Calculated properties

r2SCAN meta-GGA gives Rh₂PaGd (P2₁/m) a shortest Pa–Rh distance of 2.65 angstrom and a shortest Gd–Rh distance of 2.94 angstrom. r2SCAN+rVV10 predicts that BiSr₃Se₄ (I4/mmm) has a bulk elastic modulus of 50 GPa. r2SCAN meta-GGA predicts that Ca₃Tl₂O₆ (Pbam) has a 6s orbital population per Tl atom (occupied states) of 0.9, a centre of gravity of the occupied Tl 6s states with respect to the top of the valence band of -5.27 eV, a 6p orbital population per Tl atom (occupied states) of 0.8, a centre of gravity of the occupied Tl 6p states with respect to the top of the valence band of -2.83 eV, a 2p orbital population per O atom (occupied states) of 5.1 and a centre of gravity of the occupied O 2p states with respect to the top of the valence band of -1.75 eV. r2SCAN+rVV10 predicts that C₁₂H₄B₂Br₂Cl₄ (C2/c) has an energy separation between the two highest valence bands of 0.00 eV.